At the r²SCAN+rVV10 level, a surface O atom (bonded to Ga and In, and to Ta of the adsorbate; 0.6 Å below the adsorbate-free surface's top heavy atom) beside the adsorbed product of the step O-H* + O-Ta(NMe2)4* → (O)2Ta(NMe2)3* + HNMe2 (earlier: Ta(NMe2)5 binds at O-H and loses NMe2 as HNMe2) on amorphous InGaZnO4 bearing 6.9 OH groups per square nanometer (surface coverage 0.86 nm⁻²) (remark: one small patch, and a learned potential made the glass; the surface is metastable, as it has a lower form; the product may have lower forms) shows a d(O–Ga) of 1.92 Å, a d(O–In) of 2.11 Å and a surface–adsorbate O–Ta bond length of 1.99 Å.